Simulation summary

According to r2SCAN+rVV10, an isolated sheet of titanium dichloride (TiCl2) (R3m) (2 layers) has a reciprocal of the direction-averaged inverse hole effective mass of 0.600 m_0.
At the DFT (LDA) level, vanadium substituting for titanium in Ti2MnSe6 (titanium manganese selenide) (C2/m) (1 in 6) shows a D(E) averaged from about 0.4 eV below to about 0.4 eV above EF of 0.444 states/eV per atom, a spin polarisation in the vicinity of the Fermi level of 22.28 %, a total spin moment ms of the cell of 10.15 Bohr magnetons and a largest atomic spin magnetic moment of 3.285 Bohr magnetons.
According to DFT (r2SCAN), In substituting for Sn in a sheet of SnO2 (1 in 12) has a computed maximum bandgap in the neighbourhood of the Fermi energy of 3.192 eV and a computed gap between the highest occupied and lowest unoccupied levels of 0.000 eV.
At the PET-MAD-S 1.6+D3(BJ) (machine-learned potential) level, AgCd2AlTe4 (silver cadmium aluminum telluride) (I-42m) shows a cell volume per atom of 32.3 Å³ per atom.
According to SCAN, the (10-10) face of NaIrS2 (sodium iridium sulfide) (P-3m1) (9.4 Å film) (remark: doubtful: it includes the strain energy of another functional's geometry) has a surface formation energy of 0.95 J/m^2.
At the WC level, the Te_{Se} defect in a sheet of Mg2SeI2 (1 in 7) shows an electron affinity of 3.48 eV.
According to r2SCAN+SOC, the (11-20) face of YGa3Al2 intermetallic (P-3m1) (9.0 Å film) has a work function φ of 3.92 eV.
According to DFT (r2SCAN), the (100) surface of Sn2Ge3SeTe4 (Imm2) (4.2 Å film) has a valence band maximum below the vacuum level of 4.52 eV.